First-principles data

Compound & Case & Method & Remark & Charge state stable throughout the band gap of amorphous InGa3Zn2O8 [e] \\
\hline
oxygen vacancy near the a-HfO2/a-InGa3Zn2O8 interface & 1.4 Å deep in a-InGa3Zn2O8, measured from interface 1 & HISS & one site in one model; shallow levels aren't counted; includes a wider rearrangement of the stack; a lower structure may be missing & 2 \\